PtSnS₂Se₂ (space group P2/m); DFT-LDA (remark: doubtful: it includes the strain energy of another functional's geometry); formation enthalpy -0.44 eV per atom